DFT results

NiAs-type BaO in P63/mmc by r2SCAN, of the electrons alone, at long wavelengths => refractive index (RI) 2.044, double refraction 0.046 [measured: BaO (rock salt, Fm-3m): refractive index 1.93]